Calculated properties

crystal  symmetry  case  functional  remark  result
RhPd3  Pmmn  -  PBEsol  -  spin polarization P close to the Fermi level -9.89 %; Hill-averaged shear modulus GH 63.49 GPa; isotropic Young's modulus in the Voigt–Reuss–Hill (VRH) scheme 172.9 GPa; νH 0.362; polycrystalline P-wave velocity 4.913 km/s; transverse wave speed cT in a polycrystalline solid 2.286 km/s
Cs2LiCrH6  P-3m1  spins ferromagnetic  HSE06  -  magnetization M 0.30 μ_B/atom
HfSnGe2O8  C2/m  -  r²SCAN  -  bulk modulus 236 GPa
MnCo7  Fm-3m  +0.5% biaxial strain parallel to (110)  SevenNet-l3i5 (machine-learned potential)  -  volume per atom 10.5 A^3/atom
Tl2MnSiS4  I-42m  in the unit cell of Tl2MnSiSe4  r2SCAN+rVV10  doubtful  hole effective mass mh* harmonically averaged over directions 1.462 m_0
PdAuAl2  P-3m1  on the lattice of PdAuIn2  MACE-MPA-0 (machine-learned potential)  -  Hill-averaged shear modulus GH 9.25 GPa; isotropic Young's modulus in the Voigt–Reuss–Hill (VRH) scheme 24.81 GPa; elastic stiffness coefficient c11 38.36 GPa; elastic stiffness coefficient c12 9.88 GPa; elastic stiffness coefficient c13 7.28 GPa; elastic stiffness coefficient c33 140.5 GPa
W3MoSi8  Cmmm  +3.6% biaxial strain in the (010) plane  r²SCAN  -  D(E) averaged from about 0.4 eV below to about 0.4 eV above EF 0.121 states/eV per atom; ΔE vs. the undeformed cell 52.43 meV/atom; half-trace of the in-plane stress tensor (compression negative) 16.28 GPa
Ag2Sn  Cmcm  -  r2SCAN+SOC  -  volume per atom 19.8 A^3/atom
HfTiSe2Te2  P3m1  -  r2SCAN+D3(BJ)  -  volume per atom 26.2 A^3/atom
NaLi2IrH6  P-3m1  -  SevenNet-0 (machine-learned potential)  -  Hill-averaged shear modulus GH 7.70 GPa; isotropic Young's modulus in the Voigt–Reuss–Hill (VRH) scheme 19.42 GPa; elastic stiffness coefficient c11 37.93 GPa; elastic stiffness coefficient c12 11.25 GPa; elastic stiffness coefficient c13 -1.21 GPa; elastic stiffness coefficient c33 31.47 GPa
SrO2  I4/mmm  [100] axis strained uniaxially by +2%  PBEsol+D3(BJ)  -  theoretical Eg 2.66 eV
UMn2Ge2  I4/mmm  -  LDA  doubtful: the average over energy may be far from the value at the Fermi level itself, and can even change the other way  D(E) averaged from about 0.2 eV below to about 0.2 eV above EF 1.875 states/eV per atom